Simulation summary

At the rev-vdW-DF2//r²SCAN+rVV10 level, the reaction O-Hf(C5H5)(NMe2)2* + NH3 → O-Hf(NH2)(NMe2)2* + CpH (co-reactant's ligand exchange; following O-H* + HfCp(NMe2)3 → O-Hf(C5H5)(NMe2)2* + HNMe2; the grafted Hf is bonded to one O of the surface) on α-cristobalite SiO2(101) with 4.9 Q3 silanols (single Si-OH) per nm² (1.63 nm² simulation cell) (remark: r2SCAN+rVV10 missed its lab check on barriers; a barrierless path may exist; a higher saddle may lie on the way) shows an activation energy from the adsorbed state of 1.48 eV, an energy of the transition state above the separated reactants of 0.78 eV, a reverse activation barrier measured from the adsorbed final state of 0.40 eV and an overall energy barrier including desorption (largest rise from any state to a later one) of 1.56 eV.

According to rev-vdW-DF2//r²SCAN+rVV10, the etch step (*Si)2(*SiH)SiH + Cl2(g) → (*Si)2SiHCl + *SiHCl (Cl2 breaking the Si-Si dimer bond) on (2×1)-reconstructed Si(100) carrying one H on every dimer atom (in-plane supercell area: 1.18 nm2) (remark: r2SCAN+rVV10 missed its lab check on barriers; a lower path may exist) has an activation energy from the adsorbed state of 0.18 eV, a ΔETS (relative to the separated reactants) of -0.02 eV, an activation energy of the reverse reaction of 3.22 eV and an overall barrier (largest rise from any state to a later one) of 0.18 eV.